Computed values

Calculations on Sr2LaAlO5 in I4/mcm with r2SCAN yield a shear modulus of elasticity of 54 GPa and an elastic modulus (E) of 140 GPa. With r2SCAN+rVV10, we obtain for Y₂O₂(CN₂) in P3̄m1 a shear modulus of elasticity of 22 GPa and an elastic modulus (E) of 63 GPa.